Calculated properties

DFT-HSE06 run on Ba2GeSe4 [Ama2], (001) biaxial strain, ε = -2.4% finished: calculated band gap = 2.66 eV
r²SCAN+D3(BJ) run on Ca2Zn3CdSe4Te2 [P1] finished: calculated band gap = 1.80 eV